First-principles data

formula; space group; case; theory; distance from Mg to its nearest atom (at the core, charge -1) [Å]; Löwdin charge of Mg (at the core, charge -1) [e]; distance of its best site from the core's centre (charge -1) [Å]; excess Voronoi volume of its best site in the clean core (charge -1) [%]
aluminium arsenide (AlAs); F-43m; Mg_Al at the As core of the 90° Shockley partial dislocation, Burgers vector 1/6⟨112⟩, line along ⟨110⟩, glide plane (111), core structure: glide set, with the double-period reconstruction, one defect per 16.1 Å of line; DFT-r2SCAN; 2.56; 1.44; 0.8; 2.6